Calculated properties

DFT-r2SCAN predicts that intermetallic Au₁₀Zn₆Ga [P3̄1m] has a states at the Fermi level per eV per atom of its element (Au 5d) of 0.078, a states at the Fermi level per eV per atom of its element (Zn 3d) of 0.005, a states at the Fermi level per eV per atom of its element (Ga 4s) of 0.087 and a states at the Fermi level per eV per atom of its element (Ga 4p) of 0.53.
DFT-r2SCAN gives intermetallic MgHf₃Ru₂ [P4/mmm] a states at the Fermi level per eV per atom of its element (Hf 5d) of 0.31 and a states at the Fermi level per eV per atom of its element (Ru 4d) of 0.11.
r²SCAN+rVV10 gives antiperovskite SnNd₃N [Pm3̄m] a states at the Fermi level per eV per atom of its element (Nd 5d) of 0.80, a states at the Fermi level per eV per atom of its element (Sn 5s) of 0.019, a states at the Fermi level per eV per atom of its element (Sn 5p) of 0.20 and a states at the Fermi level per eV per atom of its element (N 2p) of 0.076.
DFT-r2SCAN gives intermetallic CaRuIn₄ [Cmcm] a states at the Fermi level per eV per atom of its element (Ca 3d) of 0.50, a states at the Fermi level per eV per atom of its element (Ru 4d) of 1.19, a states at the Fermi level per eV per atom of its element (In 5s) of 0.056 and a states at the Fermi level per eV per atom of its element (In 5p) of 0.44.
DFT-r2SCAN predicts that the terbium indium germanide Tb₁₁In₆Ge₄ [I4/mmm] has a states at the Fermi level per eV per atom of its element (Tb 5d) of 0.47, a states at the Fermi level per eV per atom of its element (In 5s) of 0.019, a states at the Fermi level per eV per atom of its element (In 5p) of 0.39, a states at the Fermi level per eV per atom of its element (Ge 4s) of 0.005 and a states at the Fermi level per eV per atom of its element (Ge 4p) of 0.13.
DFT-r2SCAN gives intermetallic Ba₂PdZn₃ [Fmmm] a states at the Fermi level per eV per atom of its element (Ba 5d) of 0.77, a states at the Fermi level per eV per atom of its element (Pd 4d) of 0.11 and a states at the Fermi level per eV per atom of its element (Zn 3d) of 0.006.
DFT-r2SCAN gives PtY₄TeS₂ [P2/m] a states at the Fermi level per eV per atom of its element (Y 4d) of 0.93, a states at the Fermi level per eV per atom of its element (Pt 5d) of 0.14, a states at the Fermi level per eV per atom of its element (Te 5s) of 0.007, a states at the Fermi level per eV per atom of its element (Te 5p) of 0.11 and a states at the Fermi level per eV per atom of its element (S 3p) of 0.084.
DFT-r2SCAN gives the bismuth indium oxide Bi₂In₃O₈ [C2/m] a states at the Fermi level per eV per atom of its element (Bi 6s) of 0.41, a states at the Fermi level per eV per atom of its element (Bi 6p) of 0.036, a states at the Fermi level per eV per atom of its element (In 5s) of 0.006, a states at the Fermi level per eV per atom of its element (In 5p) of 0.017 and a states at the Fermi level per eV per atom of its element (O 2p) of 0.39.
DFT-r2SCAN predicts that intermetallic HfAgZn [P4/nmm] has a states at the Fermi level per eV per atom of its element (Hf 5d) of 0.74, a states at the Fermi level per eV per atom of its element (Ag 4d) of 0.048 and a states at the Fermi level per eV per atom of its element (Zn 3d) of 0.011.
DFT-r2SCAN predicts that intermetallic CaZn₆Al [P4/mmm] has a states at the Fermi level per eV per atom of its element (Ca 3d) of 0.51, a states at the Fermi level per eV per atom of its element (Zn 3d) of 0.008 and a states at the Fermi level per eV per atom of its element (Al 3p) of 0.51.
DFT-r2SCAN gives Y3RuGa3 [C2/m] a states at the Fermi level per eV per atom of its element (Y 4d) of 0.77, a states at the Fermi level per eV per atom of its element (Ru 4d) of 0.76, a states at the Fermi level per eV per atom of its element (Ga 4s) of 0.023 and a states at the Fermi level per eV per atom of its element (Ga 4p) of 0.41.
DFT-r2SCAN gives CuMnCrS4 [Imma] a states at the Fermi level per eV per atom of its element (Cu 3d) of 0.23, a states at the Fermi level per eV per atom of its element (Mn 3d) of 0.20, a states at the Fermi level per eV per atom of its element (Cr 3d) of 0.064 and a states at the Fermi level per eV per atom of its element (S 3p) of 0.20.
DFT-r2SCAN gives Ca₅P₃O₁₂ [P6₃/m] a states at the Fermi level per eV per atom of its element (Ca 3d) of 0.083, a states at the Fermi level per eV per atom of its element (P 3p) of 0.001 and a states at the Fermi level per eV per atom of its element (O 2p) of 0.005.
r²SCAN+rVV10 predicts that InCrTe3 [P21/m] has a states at the Fermi level per eV per atom of its element (In 5s) of 0.13, a states at the Fermi level per eV per atom of its element (In 5p) of 0.063, a states at the Fermi level per eV per atom of its element (Cr 3d) of 0.10, a states at the Fermi level per eV per atom of its element (Te 5s) of 0.003 and a states at the Fermi level per eV per atom of its element (Te 5p) of 0.15.
DFT-r2SCAN predicts that intermetallic Sc₃Ni₂Rh [P4/mmm] has a states at the Fermi level per eV per atom of its element (Sc 3d) of 0.42, a states at the Fermi level per eV per atom of its element (Ni 3d) of 0.44 and a states at the Fermi level per eV per atom of its element (Rh 4d) of 0.24.
DFT-r2SCAN gives ThMn12-type Fe₁₂Y [I4/mmm] a states at the Fermi level per eV per atom of its element (Y 4d) of 0.40 and a states at the Fermi level per eV per atom of its element (Fe 3d) of 0.53.